Calculations on intermediate 2 for water attack cleaving the Si–Ge bond of Si(OH)3–Ge(SiH3)3, a cluster model of SiGe, in aqueous solution (3 further explicit waters, in pure water, associative path; at this point: with the bond broken and a new group on the center) with B3LYP-D4/C-PCM yield a Si-Ge bond distance (bond to the leaving group) of 4.339 Å.
Calculations on the first transition state in the aqueous oxidation of the Si-Ge bond of Si(OH)-Ge at a corner of a ten-atom cage cut from silicon and capped with H, as on a (111) face, with Si elsewhere (a cluster model of SiGe) by H2O2 (3 further explicit waters, etchant at 1 mol/L, multistep oxidation; at this point: Si-O forms and H transfer) with B3LYP-D4/C-PCM yield a Si-Ge bond distance (bond to the leaving group) of 2.526 Å, an abs(ν_imag) of 452 cm⁻¹, a d(Si–O) of the forming bond of 2.021 Å and a bond angle between the attacking and departing groups of 173 deg.
With B3LYP-D4/C-PCM, we obtain for the second transition state in the aqueous oxidation of the Si-Ge bond of Si(GeH3)3-GeH3 (a cluster model of SiGe) by H2O2 with F⁻ (3 further explicit waters, etchant at 1 mol/L, its parts already together, multistep oxidation; at this point: Ge-O forms, Si-Ge breaks, O-O breaks and H transfer) a Si-Ge bond distance (bond to the leaving group) of 2.506 Å and an abs(ν_imag) of 542 cm⁻¹.
Calculations on the third transition state in the aqueous cleavage of the Si-Ge bond of Si(OH)2-Ge on an edge of a ten-atom cage cut from silicon and capped with H, as on a (100) face, with Si elsewhere (a cluster model of SiGe) by HF (3 further explicit waters, etchant at 1 mol/L, associative path; at this point: 2 H transfers) with B3LYP-D4/C-PCM yield a Si-Ge bond distance (bond to the leaving group) of 4.173 Å and an abs(ν_imag) of 1471 cm⁻¹.
With B3LYP-D4/C-PCM, we obtain for the first intermediate on the reaction profile for Si-Ge bond breaking in water with HF as the etchant (SiGe represented by the Si(OH)2F-GeH3 cluster) (3 further explicit waters, etchant at 1 mol/L, associative path; at this point: adduct) a Si-Ge bond distance (bond to the leaving group) of 2.394 Å.
Calculations on the transition state in the aqueous oxidation of the Si-Ge bond of Si(GeH3)3-GeH3 (a cluster model of SiGe) by ClO⁻ (3 further explicit waters, etchant at 1 mol/L, one-step oxidation; at this point: Si-O forms, Ge-O forms, Si-Ge breaks and O-Cl breaks) with B3LYP-D4/C-PCM yield a Si-Ge bond distance (bond to the leaving group) of 2.473 Å, an abs(ν_imag) of 316 cm⁻¹, a d(Si–O) of the forming bond of 1.828 Å and a bond angle between the attacking and departing groups of 77 deg.